α-cristobalite SiO2(101) with 4.9 single silanols per nm², reaction Mg-O-H* + InMe3 → Mg-O-InMe2* + CH4 (next cycle's ligand exchange; following O-H* + MgCp2 → O-Mg(C5H5)* + CpH and then O-Mg(C5H5)* + H2O → O-Mg(OH)* + CpH; the grafted Mg is bonded to two O and one OH of the surface), 1.63 nm² cell
functional: HSE06-D3(BJ)//r2SCAN+rVV10
remark: r2SCAN+rVV10 missed its lab check on barriers; the reference surface relaxed to a lower form; the starting fragment isn't quite the equation's
activation barrier (from the adsorbed state): 0.41 eV
transition-state energy (relative to the separated reactants): -0.76 eV
reverse barrier (from the adsorbed products): 1.53 eV